Computed values

[DFT-HSE06] MgZn4S5 [P3m1], (11-20) surface, ending in MgZn4S5 over MgZn4S5, from the bulk band edges: ionization potential = 6.7 eV